{"formula": "Ga4Se3S", "case": "sheet", "xc": "DFT (r2SCAN)", "lattice constant a [angstrom]": 3.723, "b-axis lattice constant [angstrom]": 6.446, "height difference Δz between the highest and lowest atoms [angstrom]": 4.796}
{"formula": "SnGe2C3", "sg": "Imm2", "case": "(010) surface, 20.0 Å film, hydrogen-capped", "xc": "HSE06@PBE", "calculated direct gap Eg,dir [eV]": 2.406}